[PBE+D3(BJ)] trigonal tellurium, uniaxially strained by -1% along [1-100]: strain energy per atom = 0.319 meV atom⁻¹, applied uniaxial stress (σ > 0 for tension) = -0.312 GPa
[r2SCAN] ThCr2Si2-type LaCo2P2: net spin moment = 0.2 μB per atom [experimental value: saturation moment per atom = 0.16 μB]
[MACE-MPA-0 (machine-learned potential)] PtNiCu2 (R3m): formation energy per atom = 0.0 eV per atom
[PBEsol] HgBa2CuO4 (No. 123), ε_biax = -1.5% in the (001) plane: DOS near EF (about ±0.2 eV) = 0.090 states/eV per atom, strain energy per atom = 4.911 meV atom⁻¹, average in-plane stress (tensile positive) = -2.826 GPa
[PBE+D3(BJ)] NbVO4 (No. 187): net spin moment = 0.0 μB per atom
[MACE-MPA-0 (machine-learned potential)] Co3Ag3Sn2 (No. 25): average volume per atom = 16 Å^3/atom
[PBE] germanium carbide (No. 6), uniaxially strained by -0.5% along [100]: maximum distance from Ge to its first-shell neighbors = 2.238 Å
[PBE] ordered W0.5Mo0.5O3 (No. 38), at p = 6 GPa (remark: without LO-TO splitting): highest Γ-point phonon frequency = 982 cm-1